We ran DFT-r2SCAN on a 2D form of Bi2Te3 (isotropic in-plane strain of +0.75%) and found that its conduction band minimum below the vacuum level is 4.51 eV. When a 2D form of ordered In0.5Ga0.5Se is calculated with DFT-PBE (remark: doubtful), the conduction band minimum below the vacuum level is 3.87 eV. We ran DFT-PBEsol on a 2D form of ordered GeS0.5Se0.5 and found that its conduction band minimum below the vacuum level is 3.48 eV. We ran DFT-PBE on a 2D form of VSe2 and found that its conduction band minimum below the vacuum level is 5.31 eV. When a 2D form of MoSeTe is calculated with DFT-PBE, the conduction band minimum below the vacuum level is 3.75 eV. We ran DFT-PBE on a 2D form of W2MoS5Se (remark: doubtful) and found that its conduction band minimum below the vacuum level is 4.11 eV. When a sheet of HfS2 (+2.25% biaxial strain in its plane) is calculated with DFT-PBE, the conduction band minimum below the vacuum level is 4.99 eV. When a 2D form of Sn3Se4S2 is calculated with DFT-PBE, the conduction band minimum below the vacuum level is 5.24 eV. When a 2D form of ordered Mo0.25W0.75Se2 is calculated with DFT (LDA), the conduction band minimum below the vacuum level is 3.81 eV. We ran DFT-r2SCAN on a 2D form of Bi2Te2Se (isotropic in-plane strain of +0.75%) and found that its conduction band minimum below the vacuum level is 4.67 eV. We ran DFT-HSE06 on a 2D form of Sn4SSeTe2 (remark: doubtful) and found that its conduction band minimum below the vacuum level is 3.59 eV. We ran HSE06@PBE on a 2D form of ordered W0.5Mo0.5Se2 (uniaxial Δa/a0 = +0.8%, with a the shortest lattice vector) and found that its conduction band minimum below the vacuum level is 3.29 eV.